Simulation summary

crystal; symmetry; case; functional; result; experimental value
CaGa2Pt2Sc; No. 164; Nb_Sc center, 1 in 6; r2SCAN meta-GGA; ΔE_sub 1.7 eV; -
Rh3SiY2; No. 194; -; PBEsol+DMFT; "largest local d moment surviving at long times in the paramagnet 0.052 μB; maximum instantaneous local moment of a d shell 1.205 μB; quasiparticle mass enhancement 1/Z 1.057"; -
ordered Mg0.25Cd0.5Zn0.25S; No. 160; -; DFT (PBEsol); electron band mass 0.17 m₀; -
SnSb3Te6; -; sheet; r2SCAN meta-GGA; WF 4.9 eV; -
AgInSn2; P4/mmm; (110) surface, 11.7 Å film; DFT (PBEsol); N(E) within ~0.2 eV of E_F 0.472 states/eV per atom; -
Br2LuS2Sc; No. 25; -; rev-vdW-DF2; direction-averaged hole mass m_h (harmonic mean) 0.483 m₀; -
Pb5S3Te2; R-3m; (010) surface, 4.3 Å film; r2SCAN meta-GGA; E_vac − E_VBM 4.8 eV; -
Be5Na2P6Zn3; No. 8; -; MACE-MPA-0 (machine-learned potential); bulk modulus B 62 GPa; -
Co2CuSi2; No. 127; As_Si center, 1 in 12; vdW-DF3-opt1; N(E) within ~0.4 eV of E_F 0.343 states/eV per atom; -
CoRu3V4; No. 123; -; DFT (PBEsol); lowest q = 0 optical phonon frequency ν_opt (minus sign if imaginary) 89.66 cm-1; -
NaPRb2; No. 194; -; DD-r²SCANH; "calculated largest energy gap near the Fermi level 1.272 eV; calculated highest occupied to lowest unoccupied eigenvalue gap 1.272 eV"; -
CaIn5Zn; No. 123; Au_Zn center, 1 in 4; PET-OMat-S (machine-learned potential); ΔE_sub -0.6 eV; -
In3Ga2As4Sb; R3m; (11-20) surface, 8.5 Å film; DFT (PBEsol); EA 4.0 eV; -
F2Mn; No. 60; H_i^{0} center, 24-atom cell; DSH; "calculated largest energy gap near the Fermi level 6.483 eV; calculated highest occupied to lowest unoccupied eigenvalue gap 6.483 eV; net spin magnetization integrated over the cell 1 μB; highest spin moment of any atom 4.716 μB"; undoped F2Mn (phase not stated): band gap = 9.9 eV (polymorph uncertain)
double perovskite Sr2AlTaO6; Fm-3m; Cr substituting for Al, 1 in 4; HSE06 hybrid DFT; "calculated largest energy gap near the Fermi level 4.388 eV; calculated highest occupied to lowest unoccupied eigenvalue gap 4.388 eV; net spin magnetization integrated over the cell 3 μB; highest spin moment of any atom 2.780 μB"; -
Co7Pt; No. 225; Cu_Pt center, 1 in 4; DFT-LDA; "N(E) within ~0.4 eV of E_F 1.243 states/eV per atom; spin polarisation near the Fermi level -58.56 %; net spin magnetization integrated over the cell 46.7 μB; highest spin moment of any atom 1.739 μB"; -